First-principles data

compound, system, theory, binding energy per unit area between the two layers [J/m^2]
BiInSeTe2, "free-standing 2D crystal, double layer, interlayer rotation 180°, Te at the Se top site", PET-OMAD-S+D3(BJ) (machine-learned potential), 0.665